DFT results

V2AtBr5 [C2] | r²SCAN+U+rVV10 | electron mass (along b): 9.6 m_e | electron mass (normal to the bc plane): 15 m_e
Ra2CeTaO6 [C2/m] | r²SCAN+U | electron mass (along b): 0.62 m_e | electron mass (at 2° from c): 0.63 m_e | electron mass (at 2° from the normal to the bc plane): 1.1 m_e
C12H9ClMnN8 [P-1] | r²SCAN+rVV10 | electron mass (at 11° from [111]): 9.0 m_e | electron mass (at 24° from [11−1]): 23 m_e
Ti3TeS8 [R-3m] | r²SCAN+rVV10 | electron mass (in the ab plane): 0.55 m_e | electron mass (along c): 2.4 m_e
IrSi3P2 [P1] | r2SCAN | electron mass (at 6° from [101]): 0.14 m_e | electron mass (at 21° from [1−1−1]): 0.71 m_e | electron mass (at 22° from [110]): 1.4 m_e
Tl2SnI4 [Cmmm] | r²SCAN+rVV10 | electron mass (along c): 0.29 m_e | electron mass (along a): 0.67 m_e | electron mass (along b): 0.89 m_e
Li2Co3MnO8 [C2/m] | r²SCAN+U | electron mass (at 18° from the normal to the ab plane): 4.8 m_e | electron mass (along b): 9.1 m_e
Bi2MnPdO6 [R3] | r²SCAN+U | electron mass (in the ab plane): 1.2 m_e | electron mass (along c): 1.5 m_e
SiH4Se [Amm2] | r²SCAN+rVV10 | electron mass (along a): 0.12 m_e | electron mass (along c): 2.3 m_e | electron mass (along b): 3.0 m_e
Tl2Ba3UO9 [P-3m1] | r2SCAN | electron mass (along c): 40 m_e
NaBiSnS3 [P21/m] | r²SCAN+rVV10 | electron mass (along b): 0.24 m_e | electron mass (at 13° from the normal to the ab plane): 0.33 m_e | electron mass (at 13° from a): 2.1 m_e
Sr(OH)2 [Pnma] | r2SCAN | electron mass (along b): 0.43 m_e | electron mass (along a): 0.50 m_e | electron mass (along c): 0.50 m_e